Calculated properties

Formula; Space group; Functional; Result
In4GaP5; Imm2; r2SCAN meta-GGA; electron effective mass 0.09 electron masses
Ge2STe; #123; revTPSS; volume 23 Å³ per atom